| Crystal | System | Method | Remark | Mean Bader charge before the modification, lifted surface O bonded to 2 H of the added atoms [e] | Mean Bader charge after the modification, lifted surface O bonded to 2 H of the added atoms [e] | d_avg of uncleaved oxygen–zinc back bonds before the surface is modified (surface O subsequently raised and coordinated by 2 added H) [Å] | Average length of the remaining back bonds to Zn on the modified surface, for lifted surface O binding 2 added H [Å] |
|---|---|---|---|---|---|---|---|
| surface of amorphous InGaZnO4, initially clean, with HF adsorbed at an areal density of 12.0 nm⁻² | in-plane supercell area: 1.16 nm2 | r2SCAN+rVV10 | a rebuilt layer, which a real surface needn't reach; one patch of a glass that a learned potential made | -1.27 | -1.24 | 1.866 | 1.979 |